First-principles data

## polar orthorhombic (Pca21) ZrO2 with Gd on 12.5% of the cation sites and compensating vacancies on 3.12% of the O sites, (001) film at +2% biaxial strain, one quasi-random Zr28Gd4O62 cell, uniform polarization reversal with the polar and spacer layers swapping roles
r2SCAN+rVV10 results
remark: not checked against measurements; a more distorted form of the stress-free polar phase is lower
ferroelectric switching energy barrier: 19.1 meV per formula unit
reaction energy of polarization switching, E_final − E_initial, without dopant rearrangement: 16.8 meV per formula unit
Ps = ΔP/2 along the c axis: 37.3 μC/cm2

## transition state of the gas-phase abstraction Co(acac)2 + NH2 → Co(CH3C(O)CHC(CH2)O)(acac) + NH3, quintet path; acac: acetylacetonate
ωB97X-D3(BJ) results
modulus of the imaginary frequency ω‡: 1773 1/cm
sum of Hirshfeld charges on the atoms of the first reactant: 0.02 e
fragment spin population of reactant 1: 3.43

## polar Pca2₁ phase of ZrO2 with 3.12 cat.% Y and 3.12 cat.% V, stress-free, one quasi-random Zr30YVO64 cell, uniform polarization reversal with oxygen crossing the cation planes, through Pbcm
r2SCAN+rVV10 results
mean anion travel with respect to the cation sublattice: 0.745 Å
effective anion charge averaged over the switching path: -2.03 e

## zinc-blende GaP (F-43m), Mg on Ga's site next to interstitial H, charge -1, spin 1/2, about Cs symmetry, nucleus: Ga with 4 P at 2.35 to 2.36 Å, 3.87 Å from the atom with the most spin
r2SCAN on HSE06 geometries results
remark: this charge is never the stable one; the isotropic part lacks core polarization; in a test radical the isotropic part was over 25% off the all-electron value
⁶⁹Ga isotropic hyperfine coupling: 127 MHz
axial hyperfine coupling constant b of ⁶⁹Ga (with A∥ = a + 2b): 5.31 MHz

## GaEt3 adsorbed on hydroxylated monoclinic HfO2(001), with 7.6 bridging OH per nm², coverage 0.95 per nm², intact
ωB97M-V//r2SCAN+rVV10 results
remark: not checked against measurements
adsorption energy (negative if bound): -1.46 eV

## gaseous SF4, name: sulfur tetrafluoride
binary-encounter-Bethe (BEB) theory on G0W0 levels//ωB97X-D3(BJ) results
remark: not checked against measurements
electron-impact ionisation rate coefficient for Maxwellian electrons at kT = 2 eV: 2.1e-17 m³/s
electron-impact ionisation rate coefficient for Maxwellian electrons at kT = 3 eV: 3.2e-16 m³/s
electron-impact ionisation rate coefficient for Maxwellian electrons at kT = 5 eV: 3.6e-15 m³/s
electron-impact ionisation rate coefficient for Maxwellian electrons at kT = 10 eV: 2.9e-14 m³/s

## alpha-TeO2 (P41212), Au on Te's site
HSE06 hybrid DFT results
PL FWHM (300 K, hole capture, initial charge -2): 0.63 eV

## Zr (P63/mmc), In solute
RPBE on r2SCAN geometries results
remark: the same calculation in r2SCAN missed its lab check on differences between solutes
activation energy for vacancy-mediated diffusion at equilibrium, referenced to the most stable site: 2.73 eV

## Si–O bond cleavage in Si(OSiH3)3-OSiH3 (SiO2 cluster model) by HF2⁻ and NH4⁺ in aqueous solution, 3 further explicit waters, etchant at 1 mol/L, its parts already together, associative path
r2SCAN-D4/SMD//B3LYP-D4 results
remark: this method missed its lab check
Gibbs free energy of activation ΔG‡ at 25 °C for the greatest climb from the reactants or any previously reached minimum: 52.5 kJ mol⁻¹
common logarithm of the transition-state theory (TST) rate per bond per second with 1 molar pre-associated etchant at 25 °C: 3.6

## S-decorated O vacancy near the interface of amorphous Al2O3 on amorphous InGa3Zn2O8, 0.7 Å into the amorphous Al2O3 from interface 1
HSE06 hybrid DFT results
remark: one site in one model; the passivant doesn't stay bonded at the defect; the defect moves or rebonds away from this site; includes a wider rearrangement of the stack; an unsure charge correction; its depth differs with its charge; this method missed its lab check
Fermi level above the amorphous InGa3Zn2O8 VBM at which charge states +6 and +2 have equal formation energy: 1.68 eV

## alpha-Al2O3, Be substitutional on Al, charge 0, spin 1/2, about C1 symmetry
HSE06 hybrid DFT results
net spin magnetization summed over all Al sites: -0.02 electrons
net spin magnetization summed over all Be sites: 0.00 electrons
net spin magnetization summed over all O sites: 1.02 electrons

## W adatom on θ-TaN(0001) with 1 ML NH at the next N sites
RPBE results
remark: the same calculation in r2SCAN+rVV10 missed its lab check on barriers; the adatom is metastable, as it's lower once it enters or rearranges the surface; it may sink or react before it hops; it has partly or wholly broken a bond of the surface; an idealized termination
adatom migration barrier for hopping in the most favorable direction: 1.978 eV

## beta-Si3N4, Al substitutional on Si adjacent to a C substitutional on Si, net spin 1 μB at charge 0 and 0 μB at charge -1, in a metastable form at charge -1
r2SCAN meta-GGA results
remark: such values missed their lab check
free-to-bound emission linewidth at 0 K (electron capture in charge state 0): 0.62 eV

## Ir(MeCp)(chd) adsorbed on Ir(211) precovered with 7.7 NH per nm², 1.82 nm² cell, chd: 1,3-cyclohexadiene
r2SCAN+rVV10//rev-vdW-DF2 results
remark: the same calculation in rev-vdW-DF2 missed its lab check on clean surfaces; an adsorbate's ring lies on the surface, and has nearly left its metal; an adsorbed state may be short-lived; it binds differently on the clean surface
ΔΔE_ads vs. clean surface (positive = weaker binding): 3.24 eV

## Bi dissolved interstitially in amorphous silicon nitride SiN:H with 20% H, charge +1, Fermi level at mid-gap, mean over cells' lowest sites
DD-PBE0 on r2SCAN geometries results
remark: not checked against measurements; the glass is a bond-switching model; the guest binds to a flaw of the glass in some cells
solution energy referenced to the isolated Bi atom: 0.32 eV

## alpha-quartz SiO2 (P3221), Al on Si's site next to N on O's site, in its lowest form at each charge
HSE06 hybrid DFT results
remark: the pair may not be bound; not checked against measurements
acceptor ionization energy (0/−1): 3.12 eV
∂(ε(0/-1) − E_VBM)/∂P: -23 meV/GPa
pressure coefficient of the energy separation from the (0/-1) level up to the CBM: 128 meV/GPa

## H_i near the a-HfO2/a-SiO2 interface, 4.0 Å into the amorphous HfO2 from interface 1, bonded to 1 O at charge +2, bonded to 3 Hf at charge -1
HISS results
remark: one site in one model; the glass itself may hold the carrier; not converged with the cell's size; the same calculation in HSE06 missed its lab check
Fermi level above the amorphous HfO2 VBM at which charge states +2 and +1 have equal formation energy: 0.48 eV

## NiCl2* → NiCl* + Cl* on Ni-precovered Ni/Si-terminated NiSi(111) (7.8 Ni/nm²), 1.16 nm² cell
harmonic transition-state theory on r2SCAN+rVV10//rev-vdW-DF2 results
remark: the same calculation in rev-vdW-DF2 missed its lab check on clean surfaces' barriers; it may split as it lands; the barrier may be too high, as the path starts above the reactants' lowest state; the saddle has no imaginary mode on a rigid slab
lg(k_fwd/s⁻¹) at 200 °C: 10.1
lg(k_fwd/s⁻¹) at 300 °C: 10.5
lg(k_fwd/s⁻¹) at 400 °C: 10.8

## solid W(C10H18F4P2)(CO)5 (C10H18F4P2 has SMILES CC(C)(C)P1C(F)(F)P(C(C)(C)C)C1(F)F), molecular crystal, space group P21/c, 8 formula units per primitive cell
r2SCAN+rVV10//rev-vdW-DF2 results
remark: the same calculation in rev-vdW-DF2 missed its lab check on differences between like compounds
E_sub (no ZPE or thermal corrections): 128.6 kJ mol⁻¹
approximate solid-to-gas enthalpy change at 298 K (static energy change − 2RT): 123.6 kJ mol⁻¹

## Sc-O bond breaking by HF2⁻(aq) in Sc2O3 modeled as a ScF2(H2O)-OSc(OH)2(H2O) cluster, 3 further explicit waters, etchant at 1 mol/L, a path on which the metal first binds the new group
LC-ωPBE-D3(BJ)/SMD//B3LYP-D4 results
remark: this method missed its lab check; includes the metal's uptake of water; the metal may hold too few waters; forms with a further bridge, which can be much lower, were left out
free energy of the pre-reaction complex with respect to the isolated reactants at 25 °C: -85.3 kJ mol⁻¹
ΔG_TS1 relative to the sum of the isolated reactants (Sc–F bond making, T = 25 °C): -53.0 kJ mol⁻¹
ΔG for forming the first intermediate, with the bond unbroken and a new non-water ligand on the metal, from the separate reactants at 25 °C: -113.6 kJ mol⁻¹
ΔG‡(TS2) with respect to the separated reactants for Sc–F bond formation at 25 °C: -86.8 kJ mol⁻¹
G_rel of intermediate 2 after coordination of a new non-water ligand to the metal and before bond cleavage (25 °C, reference: separated reactants): -127.5 kJ mol⁻¹
free energy of the third transition state (2 hydrogen transfers) relative to the isolated reactants at 25 °C: -93.7 kJ mol⁻¹

## gallium aluminum antimonide GaAlSb2 (P-4m2), P at an interstitial site, an ordered alloy
r2SCAN+rVV10 with HSE06 band edges results
remark: a lower state may be missing; a charge may not be stable
E_ZPL (electron capture, initial charge 0): 0.57 eV
Franck-Condon shift dFC for capture of an electron by a center of charge 0: 0.15 eV
mean energy of the phonons coupled to electron capture by a center of charge 0: 25 meV
lower limit of the Huang-Rhys parameter for electron capture at q = 0: 6.2
classical ΔEb for nonradiative electron capture at charge 0: 0.29 eV
free-to-bound emission linewidth at room temperature (electron capture in charge state 0): 0.22 eV

## amorphous In-Ga-O with In:Ga = 2:1, O atom (bonded to 3 In and 1 Ga; 3.89 Å from the defect) at an O vacancy holding one H (charge +1; as H on metal; the missing O was bonded to 2 In and 1 Ga; nearest metals In at 1.9 Å, Ga at 2.0 Å, In at 2.5 Å, In at 3.4 Å and In at 3.4 Å)
r2SCAN meta-GGA results
remark: not checked against measurements; a learned potential made the glass; without the cell's charged background, about 0.2 eV higher per unit of positive charge; with the core hole its sign may differ
O 1s XPS binding energy shift (initial-state approximation) referenced to the mean of all O sites in the defect-free film: 0.56 eV
initial-state ΔBE(O 1s) vs. the same atom without the defect: 0.09 eV

## gas-phase dissociative electron attachment e⁻ + ZnMePh → ZnMe + Ph⁻
CCSD(T)//ωB97X-D3(BJ) results
remark: not checked against measurements
thermochemical onset at 0 K: 2.64 eV

## Si on C's site near the interface of nitrided SiO2 on the polar faces of 4H-SiC, 3.1 Å into the 4H-SiC from interface 2, the C face, (000-1), of 4H-SiC against nitrided SiO2, at a site bonded to 4 Si
HISS results
remark: one site in one model; a metastable level in HSE06; includes a wider rearrangement of the stack; not converged with the cell's size; the same calculation in HSE06 missed its lab check
(+4/+3) charge transition level above the VBM of 4H-SiC: 0.47 eV

## platinum silicide Pt2Si (I4/mmm), in tension along [100], other stresses relaxed
RPBE results
tensile stress (true) at 11.2% extension: 13.3 GPa

## the aqueous cleavage of the Si-O bond of Si(CH2CH2CF3)(OH)2-OSiH3 (a cluster model of a low-k film or a silane's monolayer) by HF with H3O⁺, 3 further explicit waters, etchant at 1 mol/L, its parts already together, an alternative to the lowest path found, associative path
ωB97M-V/C-PCM//B3LYP-D4 results
remark: this method missed its lab check
Gibbs free energy of activation ΔG‡ at 25 °C for the greatest climb from the reactants or any previously reached minimum: 89.0 kJ mol⁻¹

## Zn-doped antipolar orthorhombic Pbca Hf0.5Zr0.5O2 with 3.12% Zn on the cation sites and 1.56% charge-compensating O vacancies on the O sites, clamped to the polar phase's (001) plane at 0% biaxial strain, in its own lowest orientation, one quasi-random Zr16Hf15ZnO63 cell
r2SCAN+rVV10 results
remark: not checked against measurements
shortest pseudocubic lattice parameter: 5.038 Å
middle pseudocubic lattice parameter: 5.064 Å
longest pseudocubic lattice parameter: 5.243 Å

## Co(CH2CHCH2)(CO)3* dissociation to Co(CH2CHCH2)(CO)2* and CO* on the Si-terminated CoSi2(111) surface at a precoverage of 8.1 H nm⁻², 1.49 nm² cell
rev-vdW-DF2 results
remark: the layer has a lower arrangement that the search missed
Co-C bond length in the transition state (breaking bond): 2.98 Å
imaginary frequency of the transition state (magnitude, rigid slab): 62 1/cm
Bader charge on the adsorbate in the transition state (net): -1.52 e
ZPE correction to Ea,fwd: -0.03 eV

## aluminum nitride AlN, B substitutional on Al adjacent to a vacant N site, charge 0, spin 1/2, about Cs symmetry, nucleus: Al with 3 N at 1.90 to 1.92 Å, 3.34 Å from the atom with the most spin, mean of 2 alike
r2SCAN on HSE06 geometries results
²⁷Al quadrupolar coupling constant: 5.37 MHz
net spin within the atom's Voronoi cell: 0.046 electrons

## bare rutile TiO2(110), ordered monolayer of the thiol C11H22S (R-SH → RS* + H*, R = undec-10-enyl, H* on a surface anion)
rev-vdW-DF2 results
remark: not checked against measurements; sensitive to the slab's thickness; a small difference, which magnifies errors; at one density or more, protons moved, so the layer isn't quite the equation's product
incremental reaction energy per added molecule (2.61 → 3.49 nm⁻², negative if exothermic): -1.4 eV

## gallium nitride GaN, As substitutional on N adjacent to a Be substitutional on Ga, charge 0, Cs symmetry, atom: the defect's Be, with 3 N and 1 As as neighbours
r2SCAN meta-GGA results
highest local vibrational mode (LVM) frequency with only this atom allowed to move: 601 1/cm
single-atom vibrational frequency along the axis of intermediate stiffness with all other atoms frozen: 591 1/cm
Einstein wavenumber along the softest principal axis (all other atoms fixed): 572 1/cm

## aqueous deprotonation reaction [Ca(C2HO4)(H2O)6]⁺ → [Ca(C2O4)(H2O)6] + H⁺, ligand, in any protonation state: oxalate
ωB97M-V/SMD//B3LYP-D4 with no outer waters and a literature proton hydration energy results
remark: this method missed its lab check; the method's mean absolute error on like measurements is 4.1 log units
−log Ka at 25 °C: 2.2
standard-state reaction Gibbs free energy (25 °C): 12.8 kJ mol⁻¹